At the CHGNet 0.3.0 (machine-learned potential) level, GaAl3N4 in P-4m2, tetragonal (-3.6% biaxial strain in the (110) plane) shows an energy relative to the unstrained cell of 15.31 meV/atom and a mean in-plane stress, positive in tension of -6.337 GPa.